Calculated properties

Within GFN1-xTB (tight binding), TaNb3S8 (Imm2) (at 1.5 GPa) is found to have a computed band-gap energy of 0.00 eV.
Within PBEsol+SOC, NaGeP (P6_3mc) is found to have a computed band-gap energy of 0.42 eV.
ordered CsRbTe0.5Se0.5 (Imma) was studied in r2SCAN, where its computed band-gap energy equals 2.28 eV.
Within OFR2, V6CrMn (Cmmm) is found to have a computed band-gap energy of 0.00 eV.